## 4-atom antimony nucleus on the clean TaC(100) surface, best structure from the search, no reaction with the substrate
RPBE results
remark: the same calculation in r2SCAN+rVV10 missed its lab check
average adatom–adatom binding energy per atom of the cluster, isolated-adatom reference (positive = attractive): -0.15 eV
reaction energy for cluster(N) → cluster(N−1) + isolated adatom, all adsorbed: 0.17 eV
cluster binding energy per atom with respect to atoms in vacuum (> 0 if bound): 2.47 eV
fragmentation energy, N → 2 + 2 atoms, both fragments adsorbed: 0.98 eV

## Ni_2 on single-layer MoTe2, best structure from the search, no reaction with the substrate
HSE06+D3(BJ)//r2SCAN+rVV10 results
remark: the same calculation in r2SCAN+rVV10 missed its lab check; an atom lies within the surface; rests on an intact structure that is metastable against reacting with the surface; the flat form isn't level
average adatom–adatom binding energy per atom of the cluster, isolated-adatom reference (positive = attractive): -0.43 eV
reaction energy for cluster(N) → cluster(N−1) + isolated adatom, all adsorbed: -0.87 eV
cluster binding energy per atom with respect to atoms in vacuum (> 0 if bound): 2.73 eV

## Fe2/Rh(111), best structure from the search, no reaction with the substrate
PBEsol results
remark: the same calculation in r2SCAN+rVV10 missed its lab check
average adatom–adatom binding energy per atom of the cluster, isolated-adatom reference (positive = attractive): 0.07 eV
reaction energy for cluster(N) → cluster(N−1) + isolated adatom, all adsorbed: 0.13 eV
per-atom energy with the bulk metal as zero: 0.90 eV
cluster binding energy per atom with respect to atoms in vacuum (> 0 if bound): 4.76 eV

## In_3 on bare Ge(100)-p(2×2) featuring buckled surface dimers, no passivation, best structure from the search, no reaction with the substrate
PBEsol results
remark: the same calculation in r2SCAN+rVV10 missed its lab check; may include a change of the surface itself
average adatom–adatom binding energy per atom of the cluster, isolated-adatom reference (positive = attractive): 0.23 eV
reaction energy for cluster(N) → cluster(N−1) + isolated adatom, all adsorbed: 0.20 eV
cluster binding energy per atom with respect to atoms in vacuum (> 0 if bound): 2.81 eV

## Fe_3 on bare Si(100)-p(2×2) featuring buckled surface dimers, no passivation, best structure from the search, no reaction with the substrate
rev-vdW-DF2 results
remark: the same calculation in r2SCAN+rVV10 missed its lab check; an atom lies within the surface; may include a change of the surface itself; includes the cost of raising sunken adatoms to the surface; the intact adatom is only metastable; rests on an intact structure that is metastable against reacting with the surface; the flat form isn't level
average adatom–adatom binding energy per atom of the cluster, isolated-adatom reference (positive = attractive): 0.28 eV

## Fe_6 on single-layer WS2, best structure from the search, no reaction with the substrate
PBEsol results
remark: the same calculation in r2SCAN+rVV10 missed its lab check
average adatom–adatom binding energy per atom of the cluster, isolated-adatom reference (positive = attractive): 1.09 eV
reaction energy for cluster(N) → cluster(N−1) + isolated adatom, all adsorbed: 2.07 eV
per-atom energy with the bulk metal as zero: 2.00 eV
cluster binding energy per atom with respect to atoms in vacuum (> 0 if bound): 3.66 eV

## a 2-atom Mg cluster on Mo(110), with half a layer of O in threefold hollows (2×1), lowest form found, including any reaction with the surface
r2SCAN+rVV10 results
remark: this method missed its lab check; it reacts with the surface, and a lower structure may well be missing
average adatom–adatom binding energy per atom of the cluster, isolated-adatom reference (positive = attractive): 0.09 eV
per-atom energy with the bulk metal as zero: -0.48 eV
cluster binding energy per atom with respect to atoms in vacuum (> 0 if bound): 2.30 eV

## cluster of 2 rhodium atoms on hydroxylated monoclinic HfO2(-111) with 2.3 terminal OH per nm² and 2.3 bridging OH per nm², best structure from the search, no reaction with the substrate
HSE06+D3(BJ)//r2SCAN+rVV10 results
remark: the same calculation in r2SCAN+rVV10 missed its lab check; may include a change of the surface itself; rests on an intact structure that is metastable against reacting with the surface
average adatom–adatom binding energy per atom of the cluster, isolated-adatom reference (positive = attractive): 0.08 eV
reaction energy for cluster(N) → cluster(N−1) + isolated adatom, all adsorbed: 0.17 eV